Computed values

Compound, Space group, System, Method, Remark, Result
gaseous AlMe2Br, -, name: bromodimethylaluminium, G0W0@ωB97X-D3(BJ)//ωB97X-D3(BJ), -, "binding energy of occupied level 1 (counted from the highest, with levels of like energy grouped) 10.2 eV"
interstitial Cu atom close to the interface between SiO2 and Si(001) (model no. 2), -, "2.7 Å into the Si from interface 1, bonded to 1 O + 6 Si at charge +1, bonded to 1 O + 1 Si at charge -1", HISS, one site in one model; a metastable level in HSE06, transition level above valence band of Si (+1/0) 1.41 eV
Gd-substituted m-phase HfO2 (P21/c) with a Gd cation fraction of 6.25% and a compensating O-vacancy fraction of 1.56%, -, "clamped to the polar phase's (001) plane at +1% biaxial strain, in its own lowest orientation, one quasi-random Hf30Gd2O63 cell", HSE06 on r²SCAN+rVV10 geometries, not checked against measurements, energy relative to the polar Pca21 film -47.4 meV per formula unit
hydrogen interstitial defect in amorphous In-Sn-Zn oxide of metal composition In:Sn:Zn = 4:1:1, -, 150-atom sample no. 4, HSE06 + transition-state theory with r²SCAN prefactors, "a learned potential made the glass; the activation energy is too high, to judge by measurements on In-Ga-Zn oxides", "log10 of the defect's diffusivity in cm²/s (charge +1, at 100 °C) -17.2; log10 of the defect's diffusivity in cm²/s (charge +1, at 200 °C) -13.8; log10 of the defect's diffusivity in cm²/s (charge +1, at 300 °C) -11.6; log10 of the defect's diffusivity in cm²/s (charge +1, at 400 °C) -10.1"
RuSi, Pm-3m, "Ag dissolved, rich limits set by the pure elements or spontaneous vacancies, ignoring other compounds", PBEsol on r²SCAN geometries, the same calculation in r2SCAN missed its lab check; may not be converged with the cell's size; this route is in doubt, "equilibrium activation energy of diffusion by Ru vacancies, from its most stable site (Ru-rich) 6.68 eV; equilibrium activation energy of diffusion by Si vacancies, from its most stable site (Ru-rich) 2.71 eV; equilibrium activation energy of diffusion by Ru vacancies, from its most stable site (Si-rich) 4.03 eV; equilibrium activation energy of diffusion by Si vacancies, from its most stable site (Si-rich) 3.74 eV"
MgF2, P42/mnm, "rutile-type structure, in shear on (010) along [001], other stresses relaxed", r2SCAN meta-GGA, -, stiffness of the softest long-wavelength acoustic wave (at 31.5% shear strain) 14.9 GPa
aqueous etch step in which water breaks the Ge-O bond of Ge(OH)3-OSiH3 (cluster model for SiGe oxide), -, "6 further explicit waters, in pure water, associative path", B3LYP-D4/C-PCM, this method missed its lab check, Gibbs energy rise at 25 °C (between the two points that set ωB97M-V's barrier) 38.1 kJ/mol
gas-phase reaction CoCp(CO) + Si(OOH)(OSiH3)3 → CoH(OOSi(OSiH3)3)Cp(CO), -, second reactant: a molecular model of a hydroperoxide; surface modeled: silica, r²SCAN-D4//ωB97X-D3(BJ), not checked against measurements, "activation enthalpy at 298 K (from separated reactants, singlet path) 4.1 kJ/mol"
δ-ZnCl2(100), -, "reaction Zn* + 2 Cl* + 2 SMe2(g) → Zn vacancy + ZnCl2(SMe2)2(g) at a top Zn atom (originally bonded to 4 Cl), 1.82 nm² cell", ωB97M-V//r²SCAN+rVV10, not checked against measurements, overall reaction energy per atom removed 0.92 eV
amorphous In-Ga-O with In:Ga = 1:5, -, "O atom (neighbours Ga at 1.83 Å (which has 4 O), Ga at 1.86 Å (4 O), In at 2.15 Å (6 O)), defect-free, quenched sample 6, 1 eV broadening, energy scale calibrated to ZnO's measured peak", LAK with a full core hole on r²SCAN geometries, not checked against measurements; a learned potential made the glass, peak cross-section of the O K-edge absorption (1st of 4 peaks) 1.30 Mb; peak cross-section of the O K-edge absorption (2nd of 4 peaks) 0.83 Mb; peak cross-section of the O K-edge absorption (3rd of 4 peaks) 0.61 Mb; peak cross-section of the O K-edge absorption (4th of 4 peaks) 0.43 Mb
HI(ads) → H(ads) + I(ads) on Rh(111) at 11.9 nm⁻² F precoverage, -, 1.01 nm² cell, harmonic transition-state theory on RPBE//rev-vdW-DF2, "no saddle, as the path falls straight to the products", "log10 of the backward rate constant in s⁻¹ (300 °C, per site at unit coverages) 8.1"
"GaN(0001), with three Cl for every four top Ga atoms", -, "ligand transfer Cl* + HCOOH → HCOO* + HCl, which hands HCOO to a top Ga atom (originally bonded to 3 N and 2 Cl), 1.05 nm² cell", ωB97M-V//r²SCAN+rVV10, r2SCAN+rVV10 missed its lab check on barriers; a higher saddle may lie on the way; includes a rearrangement after desorption; the polar slab has an unscreened field, "overall barrier (largest rise from any state to a later one, desorption included) 1.44 eV"
"N2 adsorbed on hydroxylated wurtzite ZnO(0001), with 5.6 bridging OH per nm²", -, "coverage 0.92 per nm², intact", r²SCAN+rVV10, the slab has an unscreened polarization field, deformation energy of the surface 0.00 eV; deformation energy of the adsorbate 0.00 eV; interaction energy of the deformed adsorbate and surface -0.18 eV; nonlocal dispersion term of the adsorption energy -0.12 eV; zero-point energy change on adsorption 0.02 eV; highest harmonic wavenumber of the adsorbate 2408 cm-1
product complex of the gas-phase protolysis Co(Me-amd)2 + HI → Co(Me-amd)I + HMe-amd, -, "quartet; HMe-amd: N,N'-dimethylacetamidine, Me-amd: N,N'-dimethylacetamidinate", ωB97X-D3(BJ), -, H-N distance (bond that the reaction forms) 1.02 Å; H-N Mayer bond order (bond that the reaction forms) 0.91
"hydroxylated α-cristobalite SiO2(101) (single silanols, 4.9 OH/nm²)", -, "reaction La-O-H* + InMe3 → La-O-InMe2* + CH4 (next cycle's ligand exchange; following O-H* + LaCp3 → O-La(C5H5)2* + CpH and then O-La(C5H5)2* + H2O → O-La(C5H5)(OH)* + CpH and then O-La(C5H5)(OH)* + H2O → O-La(OH)2* + CpH; the grafted La is bonded to two O and two OH of the surface), 1.63 nm² cell", HSE06-D3(BJ)//r²SCAN+rVV10, not checked against measurements; the reference surface relaxed to a lower form; the starting fragment isn't quite the equation's, "adsorption energy before reaction (negative if bound) -1.15 eV; reaction energy (from the separated reactants to the separated products) -1.76 eV; reaction energy (from the separated reactants to the adsorbed products, before desorption) -1.87 eV; desorption energy of the gaseous product 0.11 eV"
Ta4N5, I4/m, Sn replacing Ta (Sn(Ta)), PBEsol on r²SCAN geometries, not checked against measurements, solution energy (against bulk Sn and bulk Ta) 5.43 eV
amorphous In-Ga-Zn oxide (In:Ga:Zn = 1:4:1), -, "O atom (bonded to 2 Ga and 1 Zn; 2.64 Å from the defect) at an O vacancy holding one H (charge +1; as H on metal; the missing O was bonded to 2 Ga and 1 Zn; nearest metals Ga at 1.7 Å, Ga at 2.2 Å, Zn at 2.7 Å, Ga at 2.9 Å and Ga at 3.5 Å)", LAK on r²SCAN geometries, such values missed their lab check; a learned potential made the glass, quadrupole coupling C_Q of ¹⁷O 5.06 MHz
PdCu, Pm-3m, "in shear on (110) along [1-11], other stresses relaxed", r2SCAN meta-GGA, -, distance between the Cu-Cu neighbours that the load stretches most (at 0% shear strain) 2.980 Å; distance between the Cu-Cu neighbours that the load stretches most (at 1.4% shear strain) 3.003 Å; distance between the Cu-Cu neighbours that the load stretches most (at 3.5% shear strain) 3.043 Å
reaction MoCp(CO)2(NO)* → MoCp(CO)2* + NO* on Mo(110) precovered with 9.1 CO per nm², -, 1.75 nm² cell, RPBE//rev-vdW-DF2, "the barrier may be too high, as the path starts above the reactants' lowest state; the saddle has no imaginary mode on a rigid slab; a lower path, on which other bonds change too, may exist; any barrier to entering the layer is left out", energy of the transition state relative to the gas-phase reactant 0.49 eV
clean Ru(0001), -, "band of the skeletal bend at Ru bonded to C and 9 Ru (mixed with the skeletal bend at CH2 bonded to C and three Ru; antisymmetric Ru-C stretch of CH2 bonded to C and three Ru; one mode per cell) at the reacting site before the step ZnEt* → Zn* + Et* (earlier: ZnEt2 dissociates at its bond to Et), 1.0 nm² cell", r²SCAN+rVV10, -, share of the named motion in the band 38 %
H interstitial defect in a-In-Ga-Sn-Zn-O (In:Ga:Sn:Zn = 2:1:1:2 at.), -, 145-atom sample no. 6, r2SCAN meta-GGA, a learned potential made the glass; not checked against measurements; the RPA puts such levels lower in energy, "transition level below conduction band (+1/-1, between each charge's most stable site, counting only the hydride at -1) -1.33 eV"
Cu3Al, Pmmn, "free-standing 0.64 nm diameter [001] nanowire, with the a axis shorter than b, 12 atoms per repeat, as Al3Cu9", PBEsol on rescaled r²SCAN geometries, this method missed its lab check on elements' work functions; partly reconstructed from the ideal cut, work function 4.13 eV
prereaction complex for gas-phase formation of Al(OH)3 and HCl from Al(OH)2Cl and H2O by protonolysis, -, singlet, ωB97X-D3(BJ), -, H-Cl distance (bond that the reaction forms) 2.82 Å; H-Cl Mayer bond order (bond that the reaction forms) 0.00
LiF(100) facet, -, "reaction Li* + F* + Htfac(g) → Li(tfac)* + HF(g) (tfac = trifluoroacetylacetonate) at a top Li atom (originally bonded to 5 F), 1.18 nm² cell", r²SCAN+rVV10, not checked against measurements, reaction energy of the ligand's uptake 0.88 eV
zircon-type ZrSiO4, -, "Y replacing Zr (Y(Zr)), charge 0, spin 1/2, about C1 symmetry, nucleus: Zr with 8 O at 2.06 to 2.31 Å, 2.13 Å from the atom with the most spin", PBEsol on HSE06 geometries, the defect's images may have set the spin's place; the isotropic part lacks core polarization, axial ⁹¹Zr hyperfine coupling b (A∥ = a + 2b) 0.36 MHz
tetragonal TiPbO3, -, Nb replacing Pb (Nb(Pb)), HSE06 hybrid DFT, a further charge may be stable, highest stable charge 3 e; lowest stable charge 0.00 e
CH2CHCH2 adsorbed on Al-terminated NiAl(100), -, -, rev-vdW-DF2, -, shortest bond from adsorbate C to surface Al 2.03 Å; longest C-H bond length within the adsorbate 1.11 Å; C-C bond length within the adsorbate 1.54 Å
Zn2SnO4, P4122, "As on O's site, on the 8d site with 3 Zn + 1 Sn neighbours at a mean 2.04 Å", DD-RSH-CAM, a lower state may be missing; the carriers may be the host's own; a charge may not be stable; a further charge may be stable; this method missed its lab check, highest stable charge 7 e
2H-AlN, -, "N-Y pair (N(i)–Y(Al)), charge +1, spin 1, about C1 symmetry, nucleus: Al with 4 N at 1.84 to 1.88 Å, 2.75 Å from the atom with the most spin", PBEsol on HSE06 geometries, -, quadrupole coupling eQVzz/h of ²⁷Al 12.4 MHz; net spin on the atom (in its Voronoi cell) 0.043 electrons
O_i near the o-Hf0.5Zr0.5O2(100)/a-Al2O3 interface, -, "0.6 Å into the orthorhombic Hf0.5Zr0.5O2 from interface 1, bonded to 1 Hf + 1 O + 1 Zr at charge 0, bonded to 2 Al + 1 Hf + 1 Zr at charge -2", TASK, one site in one model; the defect moves or rebonds away from this site; its depth differs with its charge; the same calculation in HSE06 missed its lab check, effective correlation energy U (charge -1) -0.50 eV
a-Al2O3 on a-InGaZnO4, -, Al atom (bonded to 4 O at 1.75 to 1.82 Å; 1.3 Å from the defect's centre; 0.1 Å into the amorphous InGaZnO4 from the interface) at an O vacancy with added 2 Cl (charge 0; 0.9 Å into the amorphous InGaZnO4 from the interface) in a stack, r²SCAN ΔSCF on HSE06 geometries, atoms' shifts narrowly missed their lab check; one small model of the interface; includes a wider rearrangement of the stack; the frozen core made Al's shifts 12% off in test molecules; the band offset between the layers probably has the wrong sign, core-level Al 2p binding-energy shift (relative to the mean line inside the amorphous Al2O3 without the defect) -0.12 eV
ScAl3, Pm-3m, "freestanding nanowire (growth direction [111], diameter 2.15 nm), 151 atoms per repeat, as Al113Sc38, 300 K, current along the wire", r2SCAN meta-GGA, not checked against measurements; the k-mesh may miscount a channel, ballistic conductance 8.77 G₀; ballistic conductance per cross-sectional area 0.187 ×10¹⁵ S/m²; ratio to the bulk's ballistic conductance per area 0.342; ratio to the bulk's conductivity (at the same constant relaxation time) 0.0814